Computed values

[ωB97M-V//ωB97X-D3(BJ)] gaseous TaClBr⁺, cation of: bromochlorotantalum: ground-state spin multiplicity = 3
[r²SCAN+rVV10] bare amorphous Al2O3, ligand transfer O* + CCl4 → O-CCl3* + Cl*, which hands Cl to a top Al atom (originally bonded to 3 O), 1.11 nm² cell (remark: one patch of a glass that a learned potential made): zero-point correction to the activation barrier (from the adsorbed state) = -0.01 eV, zero-point correction to the transition-state energy (relative to the separated reactants) = 0.01 eV, zero-point correction to the adsorption energy before reaction = 0.02 eV, zero-point correction to the reaction energy (from the separated reactants to the product) = 0.04 eV
[rev-vdW-DF2//r²SCAN+rVV10] clean (100)-oriented TiN surface, MoO2Cl2 adsorbed, 1.16 nm² cell (remark: not checked against measurements): molecular adsorption energy (negative if bound) = -4.16 eV
[collision theory for hard spheres 5 Å across] gas-phase oxidative-addition reaction [Ir(acac)(CO)] + HCl → [IrH(acac)Cl(CO)], acac: acetylacetonate (remark: not checked against measurements; no saddle was found, and the real rate may be far lower; may be far slower at low pressure): log10 of an upper bound on the rate constant in cm³ molecule⁻¹ s⁻¹ (100 °C, high-pressure limit) = -9.4, log10 of an upper bound on the rate constant in cm³ molecule⁻¹ s⁻¹ (200 °C, high-pressure limit) = -9.4, log10 of an upper bound on the rate constant in cm³ molecule⁻¹ s⁻¹ (300 °C, high-pressure limit) = -9.3, log10 of an upper bound on the rate constant in cm³ molecule⁻¹ s⁻¹ (400 °C, high-pressure limit) = -9.3
[LC-ωPBE-D3(BJ)/SMD//B3LYP-D4 with no outer waters and a literature proton hydration energy] [Pd(OH)3(H2O)3]⁺(aq) = [Pd(OH)4(H2O)2](aq) + H⁺(aq) (remark: the same calculation in ωB97M-V/SMD missed its lab check; the method's mean absolute error on like measurements is 4.1 log units): pKa at 25 °C = 3.5
[r²SCAN-D4//ωB97X-D3(BJ)] electron-attachment-induced cleavage of vapor-phase SiF(OH) into neutral Si(OH) and the atomic fluorine anion (remark: not checked against measurements): thermochemical threshold energy at 0 K = 3.14 eV
[LDA on r²SCAN+rVV10 geometries] M-phase (P21/c) HfO2 (110) film with 8 layers of metal ions and vacuum on both sides, with 1 × (O replaced by 2 Cl) on each face per 38 Å² cell (remark: not checked against measurements): surface energy (mean of both faces, relative to the crystal and free HCl and H2O at 0 K) = 0.8 J/m², energy relative to the bulk monoclinic (P21/c) phase and free HCl and H2O at 0 K = 223.9 meV per cation, energy change from the bare film (per O replaced by 2 Cl, taking up HCl and giving off H2O, negative if favorable) = -2.272 eV, magnitude of the difference between its faces' vacuum levels = 0.00 eV
[r²SCAN on an unrelaxed geometry taken from a crystal] gaseous Fe(tmeda)(hfac)2, from the crystal with space group P21/c, 4 formula units per primitive cell: energy of the S = 0 state relative to the S = 2 state = 99 kJ/mol, energy of the S = 1 state relative to the S = 2 state = 100 kJ/mol
[DD-PBE0 on r²SCAN+rVV10 geometries] anatase cell of 8 TiO2 units with 2 In and 2 Sb occupying Ti positions, lowest arrangement found, stress-free, space group P2221 (remark: not checked against measurements): calculated band gap = 4.7 eV
[ωB97M-V/SMD//B3LYP-D4] Si–N bond cleavage by HF together with H3O⁺ in the silicon nitride cluster model Si(NH2)3-NHSiH3 in aqueous solution, 3 further explicit waters, etchant at 1 mol/L, its parts already together, associative path (remark: this method missed its lab check): Gibbs energy of the reactant complex relative to the separated reactants (25 °C) = -36.1 kJ/mol, Gibbs energy of the first transition state relative to the separated reactants (Si-F forms, 25 °C) = -27.4 kJ/mol, Gibbs energy of the first intermediate relative to the separated reactants (adduct, 25 °C) = -113.7 kJ/mol, Gibbs energy of the second transition state relative to the separated reactants (Si-O forms, 25 °C) = -83.0 kJ/mol, Gibbs energy of the second intermediate relative to the separated reactants (adduct, 25 °C) = -90.7 kJ/mol, Gibbs energy of the third transition state relative to the separated reactants (2 H transfers, 25 °C) = -83.5 kJ/mol
[PBEsol + Boltzmann transport] CsCl-type RhAl(110) with an ordered adlayer of one O atom per primitive surface cell, primitive surface cell (remark: the same calculation in r2SCAN missed its lab check on pure metals; the layer's order was imposed; the layer has no moiré or disorder to scatter from): diffuseness 1 - p of electron scattering (share of drift momentum lost, 0 if specular) = 0.124, added resistivity times thickness per surface of a thick film (averaged over current directions) = 3.45 μΩ cm nm, added resistivity times thickness per surface of a thick film (current along [001]) = 1.91 μΩ cm nm, added resistivity times thickness per surface of a thick film (current along [1-10]) = 4.96 μΩ cm nm
[HSE06 on r²SCAN geometries] a-InGaZnO4, O atom (bonded to 3 In; 3.16 Å from the defect) at an O vacancy (charge +2; the missing O was bonded to 3 In and 1 Ga; nearest metals Ga at 2.2 Å, In at 2.2 Å, In at 2.3 Å, In at 2.6 Å and Ga at 3.4 Å) (remark: such values missed their lab check; a learned potential made the glass): quadrupole coupling C_Q of ¹⁷O = 4.44 MHz
[HSE] InAs (indium arsenide), Pt interstitial: distance from the Pt atom to its nearest neighbour, As (charge +1) = 2.51 Å, distance from the Pt atom to its nearest neighbour, As (charge 0) = 2.55 Å
[r²SCAN+rVV10] AlN(10-10), with one F on each top Al and one H on each top N, after adsorbing 4.3 HF per nm², reaction HF(g) → HF(surface, split or whole), 0.93 nm² cell (remark: not checked against measurements; a rebuilt layer, which a real surface needn't reach): mean reaction energy (from zero up to this coverage) = -1.13 eV, mean reaction energy (from 2.2 per nm² up to this coverage) = -1.19 eV
[r²SCAN] non-crystalline In-Zn oxide of metal composition In:Zn = 1:3, O atom (bonded to 3 Zn; to 5 Zn without the defect; 2.96 Å from the defect) at interstitial H (charge +1; as a hydroxyl; nearest metals Zn at 2.4 Å, Zn at 2.5 Å, Zn at 2.6 Å, In at 2.7 Å and Zn at 2.8 Å) (remark: such values missed their lab check; a learned potential made the glass; includes a lasting rearrangement of the glass): quadrupole coupling C_Q of ¹⁷O = -4.58 MHz, field-gradient asymmetry η = 0.46
[ωB97M-V//ωB97X-D3(BJ)] gas-phase dissociative ionization e⁻ + AlH2(NEtMe) → AlH2⁺ + NEtMe + 2 e⁻ (remark: not checked against measurements): thermochemical threshold energy at 0 K = 11.04 eV